Task: estimate the r²SCAN result for Co2C (space group Pnnm).
Answer: Curie–Weiss θ -46 K

Task: estimate the r²SCAN result for tetragonal CrO<sub>3</sub>Sr (space group P4/mmm, #123).
Answer: Curie–Weiss θ -24 K and minimum magnon velocity v<sub>min</sub> 16 km/s

Task: estimate the r²SCAN result for ScCoGa (space group P63/mmc).
Answer: Curie–Weiss θ -251 K

Q: What does r²SCAN give for V2Ru5Ir (space group Amm2)?
A: The Curie–Weiss θ is 227 K.

Q: What does r2SCAN+U give for AsEuLiS<sub>3</sub> (space group P2<sub>1</sub>/c, #14)?
A: The Curie–Weiss θ is -2.2 K.

Q: What does r²SCAN give for Ti<sub>2</sub>MnNiIr<sub>2</sub>Ga<sub>2</sub> (space group P-4m2, #115)?
A: The Curie–Weiss θ is -27 K.

Q: What does r²SCAN give for La3TcO7 (space group Cmcm)?
A: The Curie–Weiss θ is -140 K and the maximum spin wave speed c<sub>max</sub> is 27 km/s.

Task: estimate the r²SCAN result for NbFeAl2 (space group P4/mmm) (remark: The state that began with all its spins parallel has moments of quite other sizes, and lies 22 meV per spin above this order in r2SCAN, which is far more than in the model. So its spins don't follow the model, and none of these values can be relied on).
Answer: Curie–Weiss θ 1450 K

Q: What does r²SCAN give for CoIr<sub>2</sub>V (space group P4/mmm, #123)?
A: The Curie–Weiss θ is -138 K and the magnon bandwidth is 279 meV.

Q: What does r²SCAN give for TiV2Se4 (space group Fdd2)?
A: The Curie–Weiss θ is -204 K.

Task: estimate the r²SCAN result for Ir<sub>2</sub>Pt<sub>3</sub>Ti<sub>4</sub> (space group C2/m, #12).
Answer: Curie–Weiss θ 207 K

Q: What does r²SCAN give for FMnO (space group Imma, #74)?
A: The Curie–Weiss θ is -429 K.

Task: estimate the r²SCAN result for Cr2RuIr5 (space group Amm2).
Answer: Curie–Weiss θ 312 K

Q: What does r2SCAN+U give for CsEu<sub>2</sub>KSb<sub>2</sub> (space group P4mm, #99)?
A: The Curie–Weiss θ is -12 K.

Task: estimate the r²SCAN result for Mn2CrGe (space group Fm-3m).
Answer: Curie–Weiss θ -1810 K

Q: What does r²SCAN give for Ni<sub>5</sub>V<sub>4</sub> (space group I4/mmm, #139)?
A: The Curie–Weiss θ is 1.7 K.

Q: What does r²SCAN give for rock-salt CrN (space group Fm-3m, #225) (remark: With all its spins parallel, the crystal lies 249 meV per spin above this order in r2SCAN, which is far more than in the model. So its spins don't follow the model, and none of these values can be relied on)?
A: The Curie–Weiss θ is -935 K.

Q: What does r²SCAN give for CuNi5S8 (space group F-43m)?
A: The Curie–Weiss θ is -198 K, the magnon stiffness constant D is 2810 meV Å² and the exchange constant A is 5.9 pJ/m.

Q: What does r²SCAN give for V2PtN (space group R-3m) (remark: The state that began with all its spins parallel has lost its moments, and lies 5.4 meV per spin above this order in r2SCAN, which is far less than parallel spins do in the model. So its spins don't follow the model, and none of these values can be relied on)?
A: The Curie–Weiss θ is -552 K and the maximum spin wave speed c<sub>max</sub> is 48 km/s.

Q: What does r²SCAN give for Zr2CoAl3 (space group R-3m)?
A: The Curie–Weiss θ is -204 K.

Q: What does r²SCAN give for CaMnN<sub>3</sub> (space group Cmcm, #63)?
A: The Curie–Weiss θ is 50 K.

Q: What does r²SCAN give for Al<sub>5</sub>Mn<sub>2</sub> (space group C2/m, #12)?
A: The Curie–Weiss θ is 531 K.

Task: estimate the r²SCAN result for IrNi<sub>2</sub>Pd (space group P4/mmm, #123).
Answer: Curie–Weiss θ 292 K

Task: estimate the r²SCAN result for GeNiV (space group P6<sub>3</sub>/mmc, #194).
Answer: Curie–Weiss θ -453 K